First-principles data

NaTi2O4 (Pnma) | r2SCAN+U | transport spin polarization 100 %
rhombohedral Mg2BiN (R-3m, #166) | r2SCAN | unscreened Drude ħω_p 6.16 eV | smallest principal value of unscreened ħω_p 0.35 eV | ħω of the lowest plasmon 2.20 eV | interband absorption onset energy 0.76 eV | photon-energy span of the clear window above the plasmon 0.00 eV | solar absorptance αs (opaque) 42 %
rhombohedral Zr3C2 (R-3m, #166) | r2SCAN | atomic volume 16 Å^3/atom
triclinic NiHI3 (P-1, #2) | r2SCAN+U+rVV10 | E_form -0.1 eV atom⁻¹
tetragonal CoPd5As (P4/mmm, #123) | r2SCAN | electronic density of states at the Fermi level N(EF) 0.29 per eV per atom
orthorhombic CaCr2O4 (Pnma, #62) | r2SCAN+U | bulk-to-shear modulus ratio 1.69 | longitudinal wave speed cL 8.49 km/s | transverse speed of sound 4.88 km/s | mean acoustic wave velocity 5.42 km/s | Debye temp. 743 K | minimum lattice thermal conductivity 2.2 W/m-K
cubic Cs2NaCeF6 (Fm-3m, #225) | HSE06 | largest sphere-integrated Ce moment magnitude 0.93 μ_B
tetragonal CeRuSiH (P4/nmm, #129) | r2SCAN | electric field gradient (EFG) Vzz at ruthenium nuclei 9.04 ×10²¹ V/m² | quadrupole asymmetry parameter for ruthenium 0.01 | magnitude of CQ(Ru) 101 MHz | highest nuclear quadrupole resonance frequency of ruthenium 30.2 MHz | electric field gradient (EFG) Vzz at silicon nuclei 1.86 ×10²¹ V/m² | quadrupole asymmetry parameter for silicon 0.01
monoclinic Ca2Ir2Si2B (C2/m, #12) | r2SCAN | resistivity–mean free path product along the worst axis 57.8 ×10⁻¹⁶ Ω m²
monoclinic CaBeSi2O6 (C2/c, #15) | r2SCAN | E_form -3.1 eV atom⁻¹
orthorhombic CuHfSnS3 (Pmma, #51) | r2SCAN+rVV10 | hyperbolic bandwidth 1.10 eV | mean ε2 over 800–2500 nm (interband only, no Drude term) 2.4
monoclinic KBe2F5 (C2, #5) | r2SCAN | electric field gradient (EFG) Vzz at potassium nuclei 2.32 ×10²¹ V/m² | quadrupole asymmetry parameter for potassium 0.05 | magnitude of CQ(K) 3.38 MHz | highest nuclear quadrupole resonance frequency of potassium 1.69 MHz | electric field gradient (EFG) Vzz at beryllium nuclei -0.37 ×10²¹ V/m² | quadrupole asymmetry parameter for beryllium 0.12